Calculated properties

1. Ta6GaSi in P-6m2, #187: DFT (PBEsol) E_f -0.07 eV atom⁻¹
2. Ti2RuCoSb2 in R3m: r2SCAN meta-GGA E_f -0.59 eV atom⁻¹
3. MoIr in R-3m: r2SCAN meta-GGA E_f -0.12 eV atom⁻¹
4. SrTl2As2 in R-3m, #166: SevenNet-l3i5 (machine-learned potential) E_f -0.45 eV atom⁻¹
5. CuCr2S4 in P2/m: PET-OMat-S (machine-learned potential) E_f -0.55 eV atom⁻¹
6. Ru2AgNiAl4 in P4mm: PET-OMat-S (machine-learned potential) E_f -0.53 eV atom⁻¹
7. ordered Ta2.5Nb1.5N3 in C2/m, #12: HSE06 hybrid DFT E_f -1.05 eV atom⁻¹
8. Ni3Sn-type Mn3Sn: HSE06 hybrid DFT (remark: doubtful: it includes the strain energy of another functional's geometry) E_f 0.04 eV atom⁻¹
9. ordered In0.5Ga0.5Sb in P3m1, #156: DFT-LDA E_f -0.09 eV atom⁻¹
10. LaInHgSe3 in Cmcm: WC E_f -1.01 eV atom⁻¹
11. Mg6MnAs2 in P-62c, #190: mBEEF (remark: not the ground state; doubtful: it includes the strain energy of another functional's geometry) E_f -0.16 eV atom⁻¹
12. La6TiNbBi10 in P-31m, #162: PET-OMAD-S (machine-learned potential) E_f -0.72 eV atom⁻¹
13. Ag5Sn4 in I4/mmm, #139: PET-OMAD-S (machine-learned potential) E_f 0.05 eV atom⁻¹
14. NaLi2Rh3Se6 in R-3, #148: TPSS (remark: doubtful: it includes the strain energy of another functional's geometry) E_f -0.71 eV atom⁻¹
15. Pb4MgSe3Te2 in R-3m, #166: r2SCAN+rVV10 E_f -0.71 eV atom⁻¹
16. Ag2CuAl2 in C2/m, #12: PET-OMat-S (machine-learned potential) E_f -0.07 eV atom⁻¹